Computed values

magnesium substituting for gallium near the interface of amorphous HfO$_{2}$ on amorphous InGa$_{3}$Zn$_{2}$O$_{8}$, a-InGa$_{3}$Zn$_{2}$O$_{8}$ side, 0.5 Å from interface 2, site with 4 O nearest neighbors by r2SCAN meta-GGA (remark: one site in one model; a metastable level in HSE06; involves a charge at which the stack's own anions bond to each other; the same calculation in HSE06 missed its lab check) => (+1/0) charge transition level above the a-InGa$_{3}$Zn$_{2}$O$_{8}$ VBM 0.67 eV
tungsten substituting for gallium near the interface of amorphous Al$_{2}$O$_{3}$ on amorphous InGa$_{3}$Zn$_{2}$O$_{8}$, 6.4 Å from interface 1 on the amorphous InGa$_{3}$Zn$_{2}$O$_{8}$ side by HISS (remark: one site in one model; the glass itself may hold the carrier; includes a wider rearrangement of the stack; an unsure charge correction) => (+3/+2) charge transition level above the a-InGa$_{3}$Zn$_{2}$O$_{8}$ VBM 2.98 eV